DFT results

* Ge₃P₄ [P4̄3m, #215]: Boltzmann equation in r2SCAN share of the lattice thermal conductivity that is tunnelling between modes at 300 K by the Boltzmann equation in r2SCAN 0.46 %, ratio of the best direction's lattice thermal conductivity to the worst's at 300 K by the Boltzmann equation in r2SCAN 1.00, lattice thermal conductivity in its worst direction at 300 K by the Boltzmann equation in r2SCAN 24.62 W/(m K), mean width of the phonons, as a share of their frequency, at 300 K by the Boltzmann equation in r2SCAN 0.28 %, mean lattice thermal conductivity in r2SCAN at 300 K 24.62 W/(m K)
* La₅AsS₄ [I4/mmm, #139]: DFT-r2SCAN formation energy -2.32 eV per atom